Computed values

Crystal & Space group & Case & Method & Remark & Result \\
\hline
tetragonal SrMn2B2O6 & I-42m & - & PBE+U & - & volume 14 Å³/atom \\
La2SbF2Cl & P4mm & - & PET-MAD-S 1.6 (machine-learned potential) & without LO-TO splitting & highest zone-center phonon 285 cm-1 \\
tetragonal Ag2TiMoO6 & P4/mmm & - & PBEsol+U & - & volume 12 Å³/atom \\
cubic K3Bi & Fm-3m & +2% uniaxial strain along [110] & GW (G0W0 from PBE) & - & calculated band gap 0.6 eV \\